DFT results

Q: What does MACE-MPA-0 (machine-learned potential) give for Zr$_{2}$TaN$_{3}$ (Immm, no. 71)?
A: The minimum optical phonon frequency ω$_{min}$ at the Γ point (imaginary modes negative) is -39.47 cm-1.

Q: What does r²SCAN+D3(BJ) give for LiSc$_{2}$TaO$_{6}$ (R3, no. 146)?
A: The minimum optical phonon frequency ω$_{min}$ at the Γ point (imaginary modes negative) is 167.1 cm-1, the mean high-frequency relative permittivity is 4.161, the n$_{∞}$ (orientational average) is 2.040 and the optical anisotropy Δn (n$_{e}$ − n$_{o}$) is -0.064.

Q: What does rVV10 give for GeSe (R-3m) (+3.6% shear strain between [1-100] and [11-20])?
A: The minimum optical phonon frequency ω$_{min}$ at the Γ point (imaginary modes negative) is 49.91 cm-1.

Q: What does DFT (PBEsol) give for Ti$_{2}$InP (P6$_{3}$/mmc, no. 194)?
A: The minimum optical phonon frequency ω$_{min}$ at the Γ point (imaginary modes negative) is 67.22 cm-1.

Q: What does MACE-MPA-0 (machine-learned potential) give for RbBaSrO6I (R3)?
A: The minimum optical phonon frequency ω$_{min}$ at the Γ point (imaginary modes negative) is 84.56 cm-1.

Task: estimate the PET-OMat-S (machine-learned potential) result for MgSnN$_{2}$ (I4$_{1}$/amd, no. 141).
Answer: minimum optical phonon frequency ω$_{min}$ at the Γ point (imaginary modes negative) 149.3 cm-1

Q: What does MACE-MPA-0 (machine-learned potential) give for Zr$_{3}$C$_{2}$S (P6$_{3}$/mmc, no. 194)?
A: The minimum optical phonon frequency ω$_{min}$ at the Γ point (imaginary modes negative) is 75.04 cm-1.

Task: estimate the MACE-MPA-0 (machine-learned potential) result for tetragonal MgMnNi₄Au₂N₂ (I4/mmm) (remark: not the ground state).
Answer: minimum optical phonon frequency ω$_{min}$ at the Γ point (imaginary modes negative) 57.14 cm-1